DFT results

tetragonal Zn2Co5Fe (100) surface [I4/mmm], film thickness 5.9 Å
functional: hybrid DFT (HSE06)
remark: doubtful: it includes the strain energy of another functional's geometry
surface energy: 1.7 J/m²

orthorhombic HgCdSSe [Pmn2_1]
functional: PET-OMAD-S (machine-learned potential)
remark: without LO-TO splitting
highest zone-center phonon: 280 cm⁻¹

monoclinic BaCs2I4 (010) surface [C2/m], film thickness 7.6 Å
functional: DFT (PBEsol)
surface energy: 0.2 J/m²

8H-ZnS, zinc-site niobium (site 2 of 4), 1 of 24 replaced
functional: DFT (r2SCAN)
lattice constant a: 3.822 Å
lattice constant c: 24.99 Å
mean distance from the doped site to its 4 nearest neighbours: 2.421 Å
change in volume per atom: 0.978 %

trigonal Al2SrH2 (11-20) surface [P-3m1], film thickness 13.5 Å
functional: vdW-DF2
computed band gap: 0.0 eV

trigonal CrSeBr [P3m1], isolated sheet, 3L
functional: HSEsol
largest spin moment on one atom: 3.224 μB

cubic Zn3MgS4 [P-43m], sulfur-site chlorine, 1 of 16 replaced
functional: SevenNet-0 (machine-learned potential)
substitution energy: -0.1 eV

trigonal ZnPt2Ge2 [P-3m1]
functional: PET-OMAD-S (machine-learned potential)
bulk modulus: 133 GPa

tetragonal Pd4Zr3Sb4 [I-42m], neutral zirconium monovacancy (site 2 of 2), supercell size: 33 atoms, reference: pure elements
functional: DFT (LDA)
remark: doubtful: it includes the strain energy of another functional's geometry
formation energy: 4.1 eV

hexagonal AlAu5 (10-10) surface [P-62m], film thickness 4.3 Å
functional: HSE12s
remark: doubtful: it includes the strain energy of another functional's geometry
surface energy: 0.9 J/m²

orthorhombic AlAsO4 (100) surface [Cmmm], film thickness 9.0 Å
functional: DFT (r2SCAN)
work function: 7.8 eV

monoclinic CoRh2Se6 (110) surface [C2/m], film thickness 10.7 Å
functional: DFT (PBEsol)
mean distance to the nearest neighbour: 2.353 Å
distance between the film's outermost nuclei: 10.10 Å
shortest distance between two atoms: 2.266 Å

CaMgZn2Se4 [Amm2]
functional: hybrid DFT (HSE06)
volume: 28 Å³ per atom

BaCuSeF [P4/nmm], (100) surface, 8.3 Å film
functional: hybrid DFT (HSE06)
mean distance to the nearest neighbour: 2.481 Å
distance between the film's outermost nuclei: 6.770 Å
shortest distance between two atoms: 2.391 Å

tetragonal VCs2OF5 (100) surface [I4mm], film thickness 12.4 Å
functional: DFT (r2SCAN)
mean distance to the nearest neighbour: 2.081 Å
distance between the film's outermost nuclei: 11.90 Å
shortest distance between two atoms: 1.625 Å

TaVFe [P4/nbm]
functional: DFT (LDA)
remark: doubtful: it includes the strain energy of another functional's geometry
formation energy: -0.1 eV per atom

Ta3Nb2C2N3 [P3m1]
functional: hybrid DFT (HSE06)
density of states within about 0.4 eV of the Fermi level: 0.355 states/eV per atom

trigonal AlInPSb [P3m1]
functional: hybrid DFT (HSE06)
electron effective mass: 0.14 electron masses

hexagonal BiTiSe2 [P-6m2]
functional: DFT (LDA)
density of states within about 0.4 eV of the Fermi level: 0.651 states/eV per atom
spin polarisation near the Fermi level: 2.17 %
largest spin moment on one atom: 0.208 μB

La5Rh2Bi [Fmmm], neutral Rh-on-Bi antisite, 32-atom cell
functional: DFT (r2SCAN)
computed gap between filled and empty levels: 0.000 eV

trigonal Ni3PdPt2 [P3m1]
functional: WC
remark: doubtful: it includes the strain energy of another functional's geometry
formation energy: 0.0 eV per atom

orthorhombic Fe6Cr2V [Immm]
functional: MACE-MPA-0 (machine-learned potential)
volume: 12 Å³ per atom

orthorhombic Al3Ga2P3Sb2 (010) surface [Imm2], film thickness 10.1 Å
functional: DFT (PBEsol)
surface energy: 0.8 J/m²

monoclinic Zn5Hg3Te8 [Cm], zinc-site copper (site 3 of 4), 1 of 10 replaced
functional: hybrid DFT (HSE06)
computed widest gap near the Fermi level: 0.947 eV
computed gap between filled and empty levels: 0.000 eV

BiAlO3, (001) film, about 10 Å thick (on the ordered crystal's own axes), with Ga for the outermost Bi
functional: DFT (r2SCAN)
ionization energy: 5.4 eV

In2Ga2P3As [P1], neutral In-on-Ga antisite (site 4 of 4), 32-atom cell, from the pure elements
functional: DFT (LDA)
remark: doubtful: it includes the strain energy of another functional's geometry
formation energy: 0.2 eV

cubic Co7Hf4Ge6 [Im-3m]
functional: WC
density of states within about 0.4 eV of the Fermi level: 0.517 states/eV per atom

Zr2VCo3 [P63/mmc]
functional: hybrid DFT (HSE06)
density of states within about 0.4 eV of the Fermi level: 0.640 states/eV per atom

monoclinic Li9Cs6SBr14 [Cm]
functional: DFT (PBEsol)
largest spin moment on one atom: 0.503 μB

cubic Ni3Si [Pm-3m], nickel-site lithium, 1 of 24 replaced
functional: AM05
remark: doubtful: it includes the strain energy of another functional's geometry
substitution energy: 0.6 eV

MgHfAs2 [R-3m], (11-20) surface, 9.5 Å film
functional: DFT (PBEsol)
work function: 4.5 eV

cubic InPd3 (311) surface [Pm-3m], film thickness 7.2 Å
functional: DFT (r2SCAN)
work function: 4.5 eV